Calculated properties

bare, unpassivated (101) surface of the anatase polymorph of TiO2, O atom (in C3H7O; bonded to C, and to Ti of the surface) of the adsorbed product of the step Ti(OiPr)4 → Ti(OiPr)3* + OiPr*, surface coverage 0.86 nm⁻² by PBEsol ΔSCF on r2SCAN+rVV10 geometries (remark: not checked against measurements; the product may have lower forms) => core-level O 1s binding-energy shift (relative to O bonded to C and Ti in gaseous Ti(OiPr)4) 0.03 eV
amorphous Ta2O5 with a surface OH concentration of 4.7 per nm², reaction O-Zr(C5H5)(NMe2)2* + H2O → O-Zr(C5H5)(NMe2)(OH)* + HNMe2 (co-reactant's ligand exchange; following O-H* + ZrCp(NMe2)3 → O-Zr(C5H5)(NMe2)2* + HNMe2; the grafted Zr is bonded to one O of the surface; one surface proton has also moved), 1.27 nm² surface cell by r2SCAN+rVV10 (remark: this method missed its lab check on barriers; a barrierless path may exist; a lower path may exist; one patch of a glass that a learned potential made; the starting surface has a lower form) => activation barrier (from an intermediate) 0.57 eV, transition-state energy (relative to the separated reactants) -0.65 eV
CH adsorbed on Al/Cu-terminated θ-CuAl2(101) by RPBE//rev-vdW-DF2 (remark: the same calculation in rev-vdW-DF2 missed its lab check) => formation energy (against CH4(g) and H2(g)) 2.06 eV
F-43m AlP host with sulfur incorporated at 1.56% of the phosphorus lattice positions (3.8×10²⁰ cm⁻³), periodic neutral impurities, r2SCAN lattice of the undoped host, spin-orbit coupling neglected by LAK on r2SCAN geometries (remark: not checked against measurements) => dopant scattering potential for electrons (rms matrix element times cell volume, between states 1.15 Å⁻¹ apart and 0.00 eV from the band edge) 67 eV Å³
the reaction SiH3N(CH3)2* → SiH2N(CH3)2* + H* on Si-terminated tetragonal WSi2(112) precovered with 4.0 N(CH3)2 per nm², 1.24 nm² cell by rev-vdW-DF2 (remark: this method missed its lab check on clean surfaces' barriers) => activation barrier from the adsorbed reactant 1.30 eV, energy of the transition state relative to the gas-phase reactant 0.92 eV
zinc-blende SiGe (F-43m), interstitial vanadium (V, which isn't a vacancy), an ordered alloy, charge 0, spin 1/2, about C3v symmetry, nucleus: V with 4 Si at 2.42 to 2.53 Å and 6 Ge at 2.78 to 2.85 Å, part of the defect and with the most spin by r2SCAN on HSE06 geometries (remark: not checked against measurements; the ground state is unsure) => quadrupole coupling eQVzz/h of ⁵¹V -1.59 MHz
Si, interstitial Co, charge state +1, 2 unpaired electrons, free-carrier scattering neglected by PBEsol (partly with r2SCAN force constants) + T-matrix and Boltzmann transport (remark: the same calculation in r2SCAN missed its lab check on dopants that give free carriers; leaves out scattering by the defect's spin or reorientation; sensitive to a small gap between the defect's levels) => lattice thermal conductivity at 300 K (1e17 defects/cm³) 131 W/(m K), lattice thermal conductivity at 300 K (1e18 defects/cm³) 128 W/(m K), lattice thermal conductivity at 300 K (1e19 defects/cm³) 112 W/(m K), lattice thermal conductivity at 300 K (1e20 defects/cm³) 72.8 W/(m K), lattice thermal conductivity at 300 K (1e21 defects/cm³) 31.1 W/(m K)
amorphous-phase InGaZnO4, Zn atom (bonded to 3 O; to 4 O without the defect; 2.26 Å from the defect) at an O vacancy (charge +2; the missing O was bonded to 4 Zn; nearest metals Zn at 2.3 Å, Zn at 2.4 Å, Zn at 2.4 Å, Zn at 3.3 Å and Zn at 3.4 Å) by r²SCAN (remark: not checked against measurements; a learned potential made the glass; without the cell's charged background, about 0.2 eV higher per unit of positive charge; with the core hole its sign may differ) => initial-state Zn 1s binding-energy shift (relative to its element's mean in the defect-free film) 0.95 eV, initial-state Zn 1s binding-energy shift (relative to the same atom without the defect) 0.94 eV
α-cristobalite SiO2(101) with 4.9 single silanols per nm², reaction O-Al(iBu)2* + H2O → O-Al(iBu)(OH)* + isobutane (co-reactant's ligand exchange; following O-H* + Al(iBu)3 → O-Al(iBu)2* + isobutane; the grafted Al is bonded to one O and one OH of the surface), 1.63 nm² cell by HSE06-D3(BJ)//r2SCAN+rVV10 with a ωB97M-V cluster correction (remark: not checked against measurements; includes a rearrangement of the surface) => adsorption energy before reaction (negative if bound) -0.88 eV
Si–N bond cleavage by F⁻ in the silicon nitride cluster model Si(OH)3-NHSi(NH2)3 in aqueous solution, associative attack at 1 molar etchant, with 3 more water molecules included explicitly by ωB97M-V/SMD//B3LYP-D4 (remark: this method missed its lab check; ωB97M-V's Si-N barriers are far below those from measured etch rates) => gas-phase electronic part of the Gibbs energy barrier at 25 °C -73.9 kJ/mol, continuum solvation part of the Gibbs energy barrier at 25 °C 82.0 kJ/mol, zero-point part of the Gibbs energy barrier at 25 °C 5.1 kJ/mol, thermal enthalpy part of the Gibbs energy barrier at 25 °C -4.4 kJ/mol, entropic (-TΔS) part of the Gibbs energy barrier at 25 °C 63.4 kJ/mol
Ga vacancy near the pseudomorphic Al0.25Ga0.75N/GaN(0001) interface, d = 3.6 Å into GaN from interface 1, the (0001) (Ga-polar) face of GaN against Al0.25Ga0.75N, 4-fold N coordination, Fermi level at the GaN valence-band maximum, vs. α-Ga by HISS (remark: one site in one model; a broken-symmetry spin state; a hybrid's energy for a metal is a doubtful reference; not checked against measurements) => formation energy (charge +1) 6.69 eV
gas-phase protolysis Rh(acac)(cod) + (CH3)2NNH2 → Rh(CH3N(CH3)NH)(cod) + Hacac, Hacac: acetylacetone (enol), acac: acetylacetonate, cod: 1,5-cyclooctadiene by ωB97X-D3(BJ) => reaction entropy at 298 K and 1 bar 12.3 J/(mol K), zero-point contribution to the reaction enthalpy -3.6 kJ/mol